Calculated properties

DFT-PBEsol predicts that the (010) surface plane of ordered Cd0.75Hg0.25Se (space group No. 26) (14.9 Å thick film) has a surface energy σ of 0.24 J/m².
hybrid DFT (HSE06) predicts that the (311) surface plane of Cu3Au-type Ir3Ti (6.9 Å thick film) (remark: doubtful: it includes the strain energy of another functional's geometry) has a surface energy σ of 3.42 J/m².